Calculated properties

As1 F6 Rb1 in R-3, -2.4% uniaxial strain along [0001], other dimensions held by PBE => mean distance to the nearest neighbour 1.928 Å, shortest distance from Rb to its first shell of neighbours 2.995 Å, longest distance from Rb to its first shell of neighbours 2.995 Å
Cd1 O1, atomically thin sheet by PBE => mean distance to the nearest neighbour 2.243 Å, height between the outermost atoms 0.286 Å, lattice constant a 4.476 Å, mean distance from the Cd site to its 4 nearest neighbours 2.243 Å
Ti2SiGe in Pmmm, +3% shear strain between [010] and [001] by PBEsol => mean distance to the nearest neighbour 2.616 Å, shortest distance from Ti to its first shell of neighbours 2.616 Å, longest distance from Ti to its first shell of neighbours 2.919 Å
fergusonite YNbO4 in C2/c, +2.25% uniaxial strain along [001], other dimensions held by PBEsol => mean distance to the nearest neighbour 1.956 Å, shortest distance from Y to its first shell of neighbours 2.312 Å, longest distance from Y to its first shell of neighbours 2.390 Å
Cl5 Cs2 I1 Sn1 in I4mm, +3% biaxial strain in the (100) plane, other dimensions held by PBE => mean distance to the nearest neighbour 2.849 Å, shortest distance from Cl to its first shell of neighbours 2.469 Å, longest distance from Cl to its first shell of neighbours 2.494 Å
Al3 N5 Y2 in Immm, on the lattice of Y2Sc3N5 by PBEsol => mean distance to the nearest neighbour 2.205 Å, mean distance from the Al site to its 6 nearest neighbours 2.283 Å
Ba1 O6 Sr1 Zr2 in Fm-3m, +1.6% biaxial strain in the (111) plane, other dimensions held by PBEsol => mean distance to the nearest neighbour 2.275 Å, shortest distance from Ba to its first shell of neighbours 2.959 Å, longest distance from Ba to its first shell of neighbours 2.991 Å
C6 Mo1 Nb1 Ru4 in P-6m2, +4.5% uniaxial strain along [0001], other dimensions held by PBEsol => mean distance to the nearest neighbour 2.173 Å, shortest distance from Ru to its first shell of neighbours 2.149 Å, longest distance from Ru to its first shell of neighbours 2.229 Å
Ba2 In1 O6 Sb1 in R-3, on the lattice of Ba2BiSbO6 by PBEsol => mean distance to the nearest neighbour 2.236 Å, mean distance from the In site to its 6 nearest neighbours 2.242 Å
Cu1 La1 O1 Te1 in P4/nmm, +2.25% shear strain between [110] and [001] by PBE => mean distance to the nearest neighbour 2.532 Å, shortest distance from Cu to its first shell of neighbours 2.659 Å, longest distance from Cu to its first shell of neighbours 3.180 Å
wurtzite CuI, +1.6% uniaxial strain along [0001], other dimensions held by PBE => mean distance to the nearest neighbour 2.646 Å, shortest distance from I to its first shell of neighbours 2.646 Å, longest distance from I to its first shell of neighbours 2.653 Å
C4 Si1 Ti6 V1 in P-6m2, +3% biaxial strain in the (10-10) plane, other dimensions held by PBEsol => mean distance to the nearest neighbour 2.220 Å, shortest distance from V to its first shell of neighbours 2.948 Å, longest distance from V to its first shell of neighbours 3.102 Å
Cu1 O1, atomically thin sheet by PBEsol => mean distance to the nearest neighbour 1.932 Å, height between the outermost atoms 0.527 Å, lattice constant a 3.829 Å, mean distance from the Cu site to its 4 nearest neighbours 1.932 Å
Ge1 O6 Ti1 Zn2 in R3, on the lattice of Zn2SnGeO6 by PBE => mean distance to the nearest neighbour 1.950 Å, mean distance from the Ti site to its 6 nearest neighbours 2.017 Å
Al1 In3 P3 Sb1 in Amm2, on the lattice of Ga3AlP3Sb by PBE => mean distance to the nearest neighbour 2.392 Å, mean distance from the In site to its 4 nearest neighbours 2.492 Å
Cu1 La2 Pd1 Sb4 in P-4m2, +1.5% shear strain between [110] and [001] by PBEsol => mean distance to the nearest neighbour 2.920 Å, shortest distance from Pd to its first shell of neighbours 2.661 Å, longest distance from Pd to its first shell of neighbours 2.668 Å
B1 Na1 S2 in Pmc2_1, on the lattice of AgBS2 by rev-vdW-DF2 => mean distance to the nearest neighbour 1.999 Å, mean distance from the Na site to its 5 nearest neighbours 2.633 Å
Cl2 O1 Sr2 in Cmmm, on the lattice of Ba2OCl2 by r2SCAN => mean distance to the nearest neighbour 2.819 Å, mean distance from the Sr site to its 2 nearest neighbours 2.493 Å
C1 Nb1 in P6_3/mmc, on the lattice of NbN by PBE => mean distance to the nearest neighbour 2.215 Å, mean distance from the C site to its 6 nearest neighbours 2.215 Å
Cu1 Ti1 in Cmcm, on the lattice of CuZr by PBEsol => mean distance to the nearest neighbour 2.639 Å, mean distance from the Ti site to its 13 nearest neighbours 2.982 Å
LiAlO2 in Cmmm, on the lattice of LiGaO2 by PBE => mean distance to the nearest neighbour 1.854 Å, mean distance from the Al site to its 4 nearest neighbours 1.822 Å
In1 Sb1 Te3, atomically thin sheet, -2% biaxial strain in its plane by PBEsol => mean distance to the nearest neighbour 2.942 Å, height between the outermost atoms 7.220 Å, shortest distance from Sb to its first shell of neighbours 2.962 Å, longest distance from Sb to its first shell of neighbours 3.120 Å
CdInAlO4 in R3m, -1.5% uniaxial strain along [0001], other dimensions held by PBEsol => mean distance to the nearest neighbour 1.979 Å, shortest distance from In to its first shell of neighbours 2.162 Å, longest distance from In to its first shell of neighbours 2.198 Å
Ca1 Hf1 La2 O6 in P2_1/c, on the lattice of SrLa2HfO6 by LDA => mean distance to the nearest neighbour 2.169 Å, mean distance from the Ca site to its 6 nearest neighbours 2.352 Å